At the DSH level, monoclinic Na₃Nb₂S₁₁ [No. 15] shows a theoretical minimum vertical band gap of 2.787 eV.
Measurements on unstrained Sc2S3 (Fddd) find a band gap of 2.8 eV. According to HSE06, orthorhombic Sc₂S₃ [No. 70] (+1.6% axial strain in the [001] direction) has a theoretical minimum vertical band gap of 2.007 eV, a hole effective mass (harmonic mean over directions) of 0.512 m_e, an E_strain of 1.844 meV per atom and a uniaxial tensile stress (negative in compression) of 1.722 GPa.
According to ωB97X, monoclinic Rb₂Ag₂HfTe₄ [No. 12] has a theoretical minimum vertical band gap of 4.873 eV.
According to SCAN0, monoclinic Sr₃CoC₃P₂N [No. 6] has a theoretical minimum vertical band gap of 1.754 eV.
According to PBEsol, SiSeO [P31] has a theoretical minimum vertical band gap of 3.073 eV.
At the HSE06+D3 level, triclinic C₄H₅Cl₃O₃ [No. 2] (at 6 gigapascals) shows a theoretical minimum vertical band gap of 6.113 eV and a hole effective mass (harmonic mean over directions) of 2.564 m_e.
According to r²SCAN, rhombohedral As₂SSe₂ [No. 166] (at 8 gigapascals) (remark: doubtful: the gap is so narrow that the bands may be crossed or inverted) has a theoretical minimum vertical band gap of 0.084 eV.
According to PBEsol, triclinic In₂AlGaSe₄ [No. 1] ((010) biaxial strain, ε∥ = +1.6%, ε⊥ = 0) has a theoretical minimum vertical band gap of 0.916 eV.